Computed values

Calculations on RbK2CoF6 (R-3m) with r2SCAN+U yield a calculated band gap E_g of 2.60 eV. Calculations on monoclinic La2SiBr2 (C2/m) (temperature: 1200) with PET-MAD, by classical dynamics at 300 K yield an α_L(300 K) from MD with a universal MLIP of 13.9 ppm/K. With r2SCAN, we obtain for L12 Fe3Ni (Pm-3m) a largest atom-resolved magnetic moment of 2.94 Bohr magnetons, a spontaneous magnetization of 2.29 T, a spin polarization ratio at the Fermi energy (absolute value) of 74 % and an energy change from FM to the most stable non-FM ordering of 110 meV per magnetic atom. With r2SCAN, we obtain for monoclinic Li2BeGeO4 (Pc) a ρ of 3.55 g/cc, an energy above the convex hull of competing phases of -26 meV atom⁻¹ and a cohesive energy of 5.14 eV atom⁻¹. Calculations on orthorhombic NaAlF4 (Cmcm) with r2SCAN yield a ρ of 2.98 g/cc and a cohesive energy of 4.97 eV atom⁻¹. With r2SCAN, from the optical spectrum, we obtain for monoclinic Mg5InGa (C2/m) a free-carrier plasma energy of 5.03 eV. With r2SCAN, we obtain for orthorhombic LiMg2Ga3 (Cmmm) a ρ of 4.23 g/cc, an energy above the convex hull of competing phases of 43 meV atom⁻¹, a cohesive energy of 2.45 eV atom⁻¹ and a DOS at the Fermi level of 0.29 per eV per atom. With r2SCAN, we obtain for Sr3O(O2)2 (Immm) a ΔE_f of -2.30 eV atom⁻¹. Calculations on RbMg2Bi2 (I4/mmm) with r2SCAN+rVV10 yield an optical transmission window width above the lowest-energy plasmon of 0.00 eV, a spectral width of the hyperbolic region of 0.00 eV, a C* (CIE L*C*h) of 9, a L* of 62, an a* (CIE 1976 L*a*b*) of 4 and a b* component in CIE L*a*b* color space of -8. With r2SCAN+rVV10, for the best-conducting or the mean polarisation, we obtain for tetragonal Li5Cd2Bi5 (P4mm) a lowest plasmon energy for the electric field along the most conductive direction or averaged over directions of 12.07 eV. Calculations on RbCaSb (P4/nmm) with r2SCAN+rVV10 with independent particles and r2SCAN+rVV10's gap yield an IPA optical dielectric constant of 6.21 and a polarization anisotropy of the absorption onset of 0.06 eV. Calculations on tetragonal PtGe2O6 (P4_2/mnm) (temperature: 300, grain: 20) with Boltzmann equation in PET-MAD, on a structure that the potential relaxed and DFT didn't yield a coherence fraction κ_C/κ_L at 300 K (MLIP, BTE) of 2 %, a relative contribution of four-phonon processes to the scattering of heat-carrying modes at 300 K, from the Boltzmann transport equation with a machine-learned potential of 4 %, a Λ_50 at 300 K (phonon BTE, MLIP) of 68.4 nm and an orientationally averaged lattice thermal conductivity κ_lat with grain-boundary scattering (d = 20 nm, T = 300 K, ML potential, BTE) of 7.96 W/(m K). With r2SCAN, we obtain for Fe3Sn2Sb (P6/mmm) a calculated band gap E_g of 0.00 eV. Calculations on orthorhombic LiInS2 (Pmc2_1) with PET-OMAD yield a thermal pressure coefficient at 300 K from a machine-learning potential of 1.03 MPa/K. With PBEsol, we obtain for Pd2SbAs (P-6m2) a ρ of 9.11 g/cc and a DOS at the Fermi level of 0.46 per eV per atom. Calculations on post-perovskite CaPtO3 with r2SCAN yield a ρ of 8.23 g/cc, an energy above the convex hull of competing phases of -16 meV atom⁻¹ and a cohesive energy of 5.05 eV atom⁻¹. With r2SCAN+rVV10, we obtain for Ba(SeH)2 (P212121) a ΔE_f of -0.96 eV atom⁻¹. Calculations on rhombohedral BiScBr6 (R-3) with r2SCAN+rVV10 yield a total magnetic moment per atom of 0.00 μ_B/atom. Calculations on orthorhombic LaIrGe2 (Cmcm) with phonons alone in r2SCAN, at 300 K yield a r2SCAN electron mean free path at 300 K of 4.8 nm. With r2SCAN+rVV10, we obtain for orthorhombic HgTaS2 (Pmc2_1) a total magnetic moment per atom of 0.00 μ_B/atom. Calculations on cubic ZrAuGa (F-43m) with PET-OMAD, quasi-harmonic to first order (on a structure that the potential relaxed and DFT didn't) yield a MLIP-predicted CLTE at T = 300 K, averaged over the three axes of 8.2 ppm/K, a mean linear thermal expansion coefficient from 300 to 1000 K predicted by a machine-learning potential of 8.5 ppm/K, a thermodynamic Grüneisen parameter at 300 K computed with a machine-learned interatomic potential of 1.59, an a-axis CTE at 300 K (MLIP) of 8.2 ppm/K, a b-axis CTE at 300 K (ML potential) of 8.2 ppm/K and a linear thermal expansion coefficient α_c at 300 K calculated with a machine learning interatomic potential of 8.2 ppm/K. Calculations on trigonal LiCuAl (P3m1) with r2SCAN yield a total magnetic moment per atom of 0.00 μ_B/atom. Calculations on WO3 (Ima2) with r2SCAN yield a ρ of 7.08 g/cc, an energy above the convex hull of competing phases of 19 meV atom⁻¹ and a cohesive energy of 6.42 eV atom⁻¹. Measurements on WO3 (P21/c) find a density of 7.16 g/cm³ and a cohesive energy of 2439.8 kJ/mol, or 6.3217 eV per atom (standard enthalpy of atomisation at 298 K). Calculations on trigonal In3PS2 (P3m1) with r2SCAN+rVV10 yield a ρ of 4.65 g/cc, an energy above the convex hull of competing phases of 42 meV atom⁻¹ and a cohesive energy of 3.49 eV atom⁻¹.